Calculated properties

| Crystal | System | Functional | Remark | log10 of the uptake selectivity for Ru(0001) over SiO₂ (ratio of rates) at 150 °C | log10 of the uptake selectivity for Ru(0001) over SiO₂ (ratio of rates) at 250 °C | log10 of the uptake selectivity for Ru(0001) over SiO₂ (ratio of rates) at 350 °C |
|---|---|---|---|---|---|---|
| Ru(0001) (clean) vs. a-SiO₂ (4.1 OH nm⁻²) | initial uptake of tetrakis(dimethylamido)titanium after the inhibitor aniline (100 Pa; a full layer wherever it stays), precursor at 10 Pa | transition-state theory on optB88-vdW//r2SCAN+rVV10 (no better than guessing on published processes) | r2SCAN+rVV10 missed its lab check on sticking probabilities; first steps on ideal surfaces, not a film's selectivity; one patch of a glass that a learned potential made; the slab has a lower form; this approach missed its lab check on selectivity; uptake on Ru(0001) may be too high; uptake on SiO2 may be too high | -4.4 | -5.6 | -6.4 |